Q: What does r2SCAN give for Fr3OI (space group P63/mmc)?
A: The mean electronic relative permittivity is 3.501 and the long-wavelength refractive index (mean over directions) is 1.871.